Crystal & Symmetry & Case & Method & Remark & Substitution energy [eV] \\
\hline
Si$_{5}$GeSn$_{4}$ & I-4m2 & aluminum substitutional on silicon (site 3 of 3), 1 out of 15 & TM & doubtful: it includes the strain energy of another functional's geometry & 0.38 \\
GaCuMg$_{6}$ & Amm2 & lithium substitutional on magnesium (site 2 of 4), 1 out of 24 & PET-OMat-S (machine-learned potential) & - & -0.27 \\
In$_{3}$La$_{9}$N$_{2}$ & P-3m1 & oxygen substitutional on nitrogen, 1 out of 4 & DFT (PBEsol) & - & -2.62 \\
Ba$_{2}$SH$_{2}$ & P-3m1 & selenium substitutional on sulfur, 1 out of 6 & r2SCAN meta-GGA & - & 0.16 \\
TaZrHf$_{2}$S$_{8}$ & P2/m & niobium substitutional on hafnium (site 1 of 2), 1 out of 4 & r2SCAN+D3(BJ) & - & 2.21 \\
Al$_{5}$Mo & P6$_{3}$22 & tungsten substitutional on aluminum (site 3 of 3), 1 out of 30 & r2SCAN meta-GGA & - & 1.32 \\
orthorhombic WP$_{2}$ & - & rhodium substitutional on tungsten, 1 out of 12 & PET-OMat-S (machine-learned potential) & - & 0.59 \\
Al$_{3}$Zn$_{3}$Hf$_{2}$ & Pmmm & nickel substitutional on zinc (next to 4 Al, 4 Hf and 4 Zn), 1 out of 12 & DFT (PBEsol) & - & 0.01 \\
AlTa$_{2}$Zr$_{3}$C$_{2}$ & P3m1 & cadmium substitutional on aluminum, 1 out of 4 & DFT (PBEsol) & - & 0.90 \\
SnAg$_{2}$MgSe$_{4}$ & I-4 & cadmium substitutional on silver (site 2 of 2), 1 out of 8 & DFT-LDA & doubtful: it includes the strain energy of another functional's geometry & -0.27 \\
PbSn3S4 & Pm & Cl substituting for S (site 3 of 4), 1 in 16 & PET-MAD-S 1.6 (machine-learned potential) & doubtful: it includes the strain energy of another functional's geometry & -0.39 \\
6R-TaSe$_{2}$ & - & rhenium substitutional on tantalum (site 2 of 2), 1 out of 8 & HSE06 hybrid DFT & doubtful: it includes the strain energy of another functional's geometry & 0.89 \\
α-CoC$_{4}$N$_{6}$ & - & sulfur substitutional on nitrogen (next to 1 C), 1 out of 24 & DFT (PBEsol) & - & 1.28 \\
Ag$_{2}$Pd$_{9}$Nb & P4/mmm & indium substitutional on palladium (site 1 of 4), 1 out of 18 & PET-MAD-S 1.6 (machine-learned potential) & - & 0.66 \\
Sn$_{2}$Ge$_{2}$SSe$_{7}$ & P1 & indium substitutional on germanium (next to 6 Se), 1 out of 4 & DFT-LDA & doubtful: it includes the strain energy of another functional's geometry & -0.27 \\
In$_{2}$Pt$_{3}$ & P6$_{3}$/mmc & cobalt substitutional on platinum, 1 out of 24 & optB88-vdW & doubtful: it includes the strain energy of another functional's geometry & 1.32 \\
RhGe4 & P3121 & In substituting for Ge (site 1 of 3), 1 in 24 & DFT (PBEsol) & - & 0.27 \\
SrPd3CuB & P6/mmm & In substituting for Pd, 1 in 18 & HSE06 hybrid DFT & doubtful: it includes the strain energy of another functional's geometry & 1.56 \\
YNbNi2Sn2 & R3m & Ca substituting for Y, 1 in 4 & SevenNet-0 (machine-learned potential) & - & 0.68 \\
Ba3Al5 & P63/mmc & Ge substituting for Al (3-fold site), 1 in 20 & r2SCAN meta-GGA & - & -0.84 \\
Bi$_{3}$La$_{8}$Te$_{4}$Se & R-3m & molybdenum substitutional on bismuth, 1 out of 6 & DFT (PBEsol) & - & 3.99 \\
Co$_{4}$RhTa & F-43m & molybdenum substitutional on tantalum, 1 out of 4 & r2SCAN+rVV10 & doubtful & 1.07 \\
Ir$_{7}$Nb$_{5}$ & Pmm2 & iron substitutional on iridium (site 5 of 5), 1 out of 14 & r2SCAN meta-GGA & - & 1.05 \\
layered perovskite TiSr$_{2}$O$_{4}$ & - & cobalt substitutional on titanium, 1 out of 5 & MS0 & doubtful: it includes the strain energy of another functional's geometry & 6.88 \\
triclinic CaGe$_{2}$O$_{5}$ & - & bromine substitutional on oxygen (site 1 of 5), 1 out of 20 & HSE06 hybrid DFT & doubtful: it includes the strain energy of another functional's geometry & 5.86 \\
MnTaGe & P-62m & zirconium substitutional on tantalum, 1 out of 9 & r2SCAN meta-GGA & doubtful: it includes the strain energy of another functional's geometry & -1.39 \\
AlRbCs$_{2}$Cl$_{6}$ & Fm-3m & strontium substitutional on rubidium, 1 out of 4 & DFT (PBEsol) & - & 0.80 \\
Bi$_{2}$RuCaO$_{8}$ & P2/m & nitrogen substitutional on oxygen (site 1 of 3), 1 out of 16 & r2SCAN meta-GGA & - & 4.45 \\
In$_{3}$Hf$_{10}$Sb$_{3}$ & P-62m & tin substitutional on indium, 1 out of 6 & optB88-vdW & doubtful: it includes the strain energy of another functional's geometry & -0.12 \\
β-Ta$_{2}$N & - & silver substitutional on tantalum, 1 out of 18 & r2SCAN+rVV10 & - & 3.42 \\
GaIn$_{2}$P$_{3}$ & Pmm2 & antimony substitutional on phosphorus (site 4 of 4), 1 out of 12 & HSE06 hybrid DFT & doubtful: it includes the strain energy of another functional's geometry & 0.79 \\
AlTi$_{5}$HfC$_{3}$ & R3m & niobium substitutional on hafnium, 1 out of 4 & DFT (PBEsol) & - & 0.14 \\